First-principles data

Task: estimate the HSE06 on r²SCAN geometries result for a Ga atom (bonded to 4 O; 2.70 Å from the defect) at an O vacancy (charge +2; the missing O was bonded to 1 In, 1 Ga and 1 Zn; nearest metals Zn at 2.3 Å, In at 2.6 Å, Ga at 2.7 Å, Zn at 3.2 Å and In at 3.4 Å) in amorphous InGaZnO4 (remark: such values missed their lab check; a learned potential made the glass).
Answer: gallium-71 quadrupolar coupling C_Q 16.0 MHz

Task: estimate the ωB97M-V/SMD//B3LYP-D4 result for attack by HF(aq) on the SiON model cluster Si(OSiH3)2(NH2)-OSiH3 with rupture of the Si–O bond (3 additional explicit H₂O, etchant at 1 mol L⁻¹, associative reaction path) (remark: this method missed its lab check; the vibrations don't confirm a saddle).
Answer: ΔG(isolated reactants → Si–O cleavage TS4) at 25 °C 7.8 kJ mol⁻¹

Task: estimate the PBE0-D3(BJ) result for gaseous InMe2(dmae) (dmae: 2-dimethylaminoethoxo).
Answer: molecular dipole 4.35 D, HOMO energy level -6.20 eV, calculated HOMO/LUMO gap, ΔEH-L 5.75 eV, E_ZPE 565.3 kJ mol⁻¹, standard molar entropy S°_m(298 K) 486 J/(mol K) and harmonic wavenumber of the most intense infrared absorption 1157 cm⁻¹

Task: estimate the DFT-r2SCAN result for the (4,2) single Shockley-type stacking fault on (0001) in carborundum (SiC) in P63mc (6H stacking, Zhdanov indices ordered towards the Si face, biaxial ε∥ = −2%, negative for compression, fault periodicity 45 Å) (remark: not checked against measurements; a shift away from the gap comes only from the repetition).
Answer: calculated band gap reduction 0.176 eV, VBM shift relative to the perfect crystal -0.004 eV and conduction band minimum relative to that of the pristine bulk -0.180 eV

Q: What does RPBE + Boltzmann transport give for Nb3Be2 in P4/mbm (remark: the same calculation in r2SCAN missed its lab check; the mean free path is too short for Boltzmann transport to be reliable)?
A: The ρa(295 K), phonon-limited is 49.1 μΩ·cm, the phonon-limited electrical resistivity along c at 295 K is 29.8 μΩ·cm and the phonon-limited electrical resistivity at 295 K, averaged over directions is 40.4 μΩ·cm.

Q: What does r²SCAN on r²SCAN+rVV10 geometries give for a Si atom (in ClSi; bonded to Cl, and to 3 Ru of the surface) of reacted SiH3Cl (split into ClSi (on Ru) and 3 × H (on Ru)) on bare Ru(0001) (coverage 0.99 per nm²) (remark: other products may be lower)?
A: The ground-state q_Bader(Si) is 1.44 e, the Bader charge on Si in the core-hole state, including the charge of the hole is 0.51 e and the Bader electron gain ΔN of the adsorbate in response to core ionization (overestimates the transferred charge) is 1.71.

Q: What does DFT-r2SCAN give for Hf replacing Al at the coherent twin interface with (111) twin plane in scandium trialuminide (Al3Sc) in Pm-3m?
A: The local magnetic moment on Hf in the site adjacent to the fault plane is 0.51 μ_B.

Q: What does rev-vdW-DF2//r²SCAN+rVV10 give for the reaction O-H* + SiMe3(NMe2) → O-SiMe3* + HNMe2 (SiMe3(NMe2) = (dimethylamino)trimethylsilane) on hydroxylated m-ZrO2(-111) with 4.5 × 10¹⁴ bridging OH/cm² (1.33 nm² supercell) (remark: not checked against measurements)?
A: The adsorbed-product state energy with respect to the isolated reactants is -1.27 eV, the overall energy change of reaction from isolated reactants to isolated products is -0.88 eV and the product desorption energy is 0.39 eV.

Q: What does PBE0-D3(BJ)//ωB97X-D3(BJ) give for the gas-phase dissociation TiCpCl2 → TiCl2 + Cp (remark: not checked against measurements)?
A: The bond strength (BDE, 0 K) is 4.00 eV.

Task: estimate the PBEsol ΔSCF on r²SCAN+rVV10 geometries result for a C atom (bonded to 3 H and N; C-N 1.44 Å) of gaseous N,N'-dimethyl-2,4-pentanediimine (enamine) (Hnacnac) (single molecule in vacuum).
Answer: C 1s BE (vs. E_vac, one-point calibration to experiment) 291.55 eV and C 1s BE shift from C with 4 bonded H neighbors in CH4 vapor 0.71 eV

Task: estimate the optB88-vdW//rev-vdW-DF2 result for the reaction SiF2I2* → SiFI2* + F* on Co/Si-terminated CoSi(100) (remark: the same calculation in rev-vdW-DF2 missed its lab check; only an estimate, as no saddle converged).
Answer: activation energy from the adsorbed reactant 0.56 eV and transition-state energy relative to the gas-phase reactant -0.72 eV

Q: What does HISS give for a peroxide-type STH defect (q = +2) in a-InGaZnO (In/Ga/Zn = 3/1/1) (Fermi level at the conduction band minimum, against the perfect film) (remark: a learned potential made the glass; not checked against measurements, and a related check on crystals missed)?
A: The standard deviation over sites at the top of the valence band of the formation energy (charge +2) is 0.37 eV.

Task: estimate the B3LYP-D4/C-PCM result for the intermediate in the aqueous cleavage of the Si-Cl bond of SiCl2(OH)-Cl by HF (3 further explicit waters, etchant at 1 mol/L, associative path; at this point: adduct).
Answer: Si–Cl(leaving group) distance 2.284 Å, d(Si–F) of the new bond 1.688 Å and angle of the new bond relative to the bond to the leaving group 178 degrees

Task: estimate the r²SCAN+rVV10 result for La,Al-codoped polar orthorhombic (Pca2_1) HfO2 with La on 6.25% and Al on 6.25% of the cation sites and compensating vacancies on 3.12% of the O sites (σ = 0, single SQS configuration, Hf28La2Al2O62) (remark: the polar phase is strongly distorted).
Answer: volume/cation 33.60 Å^3 and d_polar, anion average, referenced to fluorite sites 0.192 Å

Task: estimate the rev-vdW-DF2 result for Mo(CH3NCH2)(N(CH3)2)3 adsorbed on Mo(110) precovered with 9.1 C per nm² (surface cell area 1.75 nm²) (remark: the surface itself rearranges; the layer has a lower arrangement that the search missed; may include a further rebuilding of the surface).
Answer: shortest Mo-Mo bond length at the adsorbate/surface interface 2.92 Å, minimum adsorbate–surface C–Mo distance 2.22 Å, minimum adsorbate–surface N–Mo distance 2.19 Å, longest Mo-N bond length in the adsorbate 2.29 Å and longest C-N bond length in the adsorbate 1.48 Å

Task: estimate the BEEF-vdW on rescaled rev-vdW-DF2 geometries result for Ge substituting for one Al atom in the outermost atomic layer of Al-terminated Al3Ti(110) (remark: the same calculation in rev-vdW-DF2 missed its lab check on pure metals).
Answer: E_f(Ge_Al) with respect to solid Ge and Al -0.45 eV and segregation energy ΔE_seg referenced to a like site 5.4 Å beneath the surface (negative values favour this site) -0.49 eV

Task: estimate the DFT-r2SCAN result for the jump of one host Al atom into a neighboring Al vacancy in Al3Ta in I4/mmm (2.86 Å jump with fractional vector 0, -0.5, 0.25, from the 2b Al site to the 4d Al site, D022 structure) (remark: not checked against measurements).
Answer: migration barrier 0.85 eV and backward hop barrier 1.38 eV

Q: What does HSE06 (partly with r²SCAN force constants) + T-matrix and Boltzmann transport give for an interstitial Fe atom in β-trisilicon tetranitride (q = +1, S = 3/2, without phonon–carrier scattering, orientational average) (remark: the same calculation in r2SCAN missed its lab check on dopants that give free carriers; the defect's scattering is probably a little low; leaves out scattering by the defect's spin or reorientation; this method makes the pure crystal's conductivity far too high)?
A: The lattice heat conductivity for 1 × 10¹⁷ defects per cubic centimetre at 300 K is 204 W/mK, the phonon heat conductivity for 1 × 10¹⁸ defects per cubic centimetre at 300 K is 201 W/mK, the κL at 300 K with 1 × 10¹⁹ defects/cm³ is 186 W/mK, the lattice thermal conductivity κL (300 K, 1e20 defects/cm³) is 144 W/mK and the lattice thermal conductivity at 300 K for a defect concentration of 1 × 10²¹ cm⁻³ is 65.3 W/mK.

Q: What does DFT (LDA) give for cerium-doped HfO2 in the polar Pca2_1 phase, Ce on 12.5% of cation sites (σ = 0, single SQS configuration, Hf28Ce4O64) (remark: not checked against measurements)?
A: The Hill-averaged bulk modulus is 233 GPa and the Hill-averaged shear modulus is 108 GPa.

Q: What does ωB97M-V//ωB97X-D3(BJ) give for gaseous Ni(acac) (name: (acetylacetonato)nickel) (remark: not checked against measurements)?
A: The ionisation energy (vertical) is 7.36 eV, the IE_ad is 7.24 eV, the EA_v is 0.02 eV, the adiabatic electron affinity is 0.23 eV and the vertical electron detachment energy of the anion is 0.44 eV.

Task: estimate the RPBE ΔSCF on r²SCAN+rVV10 geometries result for a C atom (in CO; bonded to O, and to 3 Rh of the surface; one of 2 alike) of reacted Mo(CO)6 (split into C4MoO4 (on Rh) and 2 × CO (on Rh)) on bare Rh(111) (coverage 1.01 per nm²) (remark: not checked against measurements; other products may be lower).
Answer: chemical shift ΔEb of the C 1s photoelectron line after adding the work function of the surface without adsorbates, taking C attached to O and Mo in gas-phase Mo hexacarbonyl as zero -2.90 eV

Task: estimate the CCSD(T)//ωB97X-D3(BJ) result for the dissociative attachment process e + CrO2Cl(NH2) → Cl + CrO2(NH2)⁻ in the gas phase (remark: not checked against measurements; some of this molecule's thresholds have a large triples correction).
Answer: Eth (thermochemical, 0 K) 1.38 eV

Task: estimate the a mean-field microkinetic model on rev-vdW-DF2 (worse than guessing on published processes) result for thermal ALD of TiAl on Al-terminated γ-TiAl(110) from TiCpCl3, then AlH(CH3)2 (doses: 10 Pa for 2 s then 100 Pa for 10 s, with 5 s purges) (remark: this model missed its lab check; the model has no sink for the precursor's carbon, so any that stays limits growth; no growth of TiAl, with solid TiC favoured; that may be false, as this functional puts deposition too far uphill; not yet steady).
Answer: net Al atom uptake per ALD cycle at 200 °C 0.00 atoms/nm² and net Ti atom uptake per ALD cycle at 200 °C 0.00 atoms/nm²

Task: estimate the PBE0-D3(BJ) on r²SCAN+rVV10 geometries result for one CH4 molecule in non-crystalline Si4O5N2 (at the bottleneck of a single glass model, ring made of 6 Si, 1 N and 5 O, centered 1.97 Å from the nearest atom of the undeformed glass, closest gas–glass pair H–N at 2.04 Å) (remark: not checked against measurements; a learned potential made the glass).
Answer: overall permeation barrier along the optimal minimum-energy path (MEP) through the glass, referenced to the isolated gas species 2.78 eV and diffusion barrier (highest point on the lowest-barrier path through the glass, relative to the lowest-energy site) 3.10 eV